Computed values

At the r²SCAN+rVV10 level, K2HoYTe4 (P2/m) (remark: 4f levels left out) shows a hull distance of 0.0 meV atom⁻¹, a crystal density of 5.04 g/cm3 and a spin-orbit-corrected formation energy per atom of -1.643 eV per atom.